Q: What does HSE06 on r²SCAN geometries give for a Zn atom (bonded to 4 O; 3.54 Å from the defect) at an O vacancy holding two H (charge 0; as two H on metals; the missing O was bonded to 2 In and 1 Ga; nearest metals Ga at 1.8 Å, In at 2.3 Å, Zn at 2.8 Å, In at 2.9 Å and Zn at 3.5 Å) in a-InGaZnO<sub>4</sub> (cooling rate 270 K/ps) (remark: such values missed their lab check; a learned potential made the glass; includes a lasting rearrangement of the glass)?
A: The ⁶⁷Zn quadrupolar coupling constant C_Q is -9.6 MHz.